Calculated properties

fcc argon in No. 225 / HSE06+D3 / Poisson's ratio (Voigt–Reuss–Hill average) 0.279; vs measured: Poisson's ratio 0.25 (solid, 0 K, sonic)
tin phosphide Sn3P4 in No. 215, on the lattice of Ge3P4 / r2SCAN / Poisson's ratio (Voigt–Reuss–Hill average) 0.294 / polycrystalline longitudinal elastic wave velocity vl 5.153 km s⁻¹ / transverse acoustic velocity vT in polycrystalline form 2.785 km s⁻¹ / Debye temperature from elastic constants 339.0 K
LaCu5 intermetallic in No. 216 / PBEsol / Poisson's ratio (Voigt–Reuss–Hill average) 0.371 / polycrystalline longitudinal elastic wave velocity vl 4.290 km s⁻¹ / transverse acoustic velocity vT in polycrystalline form 1.945 km s⁻¹ / Debye temperature from elastic constants 266.0 K; vs measured: LaCu5 (Haucke compound, P6/mmm): Debye temperature 258.9 K (polycrystal, calorimetric, low-temperature calorimetry)
KTaO3 in Pm-3m / r2SCAN / Poisson's ratio (Voigt–Reuss–Hill average) 0.234 / polycrystalline longitudinal elastic wave velocity vl 7.458 km s⁻¹ / transverse acoustic velocity vT in polycrystalline form 4.395 km s⁻¹ / Debye temperature from elastic constants 621.4 K; vs measured: Poisson's ratio 0.27, Debye temperature 594 K (cubic perovskite, from elastic constants)